| compound | symmetry | method | rigidity modulus [GPa] | Young modulus [GPa] |
|---|---|---|---|---|
| Pt5Cd3 | Pmmm, No. 47 | r²SCAN | 56 | 153 |
| Zn3Mo2O9 | P2_1/m, No. 11 | r²SCAN | 28 | 71 |
| Zr2Fe3Ni | R-3m, No. 166 | r²SCAN | 73 | 188 |
| Ca10Bi4O3 | I4/mmm | r2SCAN+rVV10 | 27 | 69 |
| MnRhPdGa | P2_1/m, No. 11 | r²SCAN | 67 | 179 |
| B2 RhBe | - | r²SCAN | 113 | 290 |
| CsCl-type ZrOs | - | r²SCAN | 110 | 283 |
| Bi6TiF22 | P-1, No. 2 | r²SCAN | 25 | 60 |
| SrFeN2 | P-1, No. 2 | r2SCAN+rVV10 | 29 | 78 |
| Zr2WC3 | C2/m, No. 12 | r²SCAN | 179 | 441 |
| ScBO3 | Cmcm | r²SCAN | 111 | 279 |
| PaAl3 | Pm-3m | r²SCAN | 67 | 165 |